DFT results

formula	system	method	remark	result
a-SiO$_2$ with an OH site density of 4.1 sites/nm²	reaction CF3COOH → O2CCF3* + H* (opening one of the surface's Si-O bonds), 1.45 nm² cell	HSE06-D3(BJ)//r2SCAN+rVV10	r2SCAN+rVV10 missed its lab check on barriers; a lower path may exist; one patch of a glass that a learned potential made; the slab has a lower form	E$_a$ from the adsorbed state 1.54 eV; energy of the transition state with respect to the separated reactants 0.57 eV
2×1-reconstructed clean Si(001) surface at +3.0% biaxial in-plane strain	reaction SiH2Cl2(g) → SiHCl2* + H* (dissociative adsorption) at the two atoms of one dimer (bare Si and bare Si), 2.51 nm² cell	HSE06-D3(BJ)//r2SCAN+rVV10	r2SCAN+rVV10 missed its lab check on barriers	activation barrier from the adsorbed state 0.18 eV; E$_{TS}$ − E(separated reactants) -0.42 eV; E$_a$,rev 2.13 eV; overall kinetic barrier (largest cumulative energy climb between any state and a later one) 0.18 eV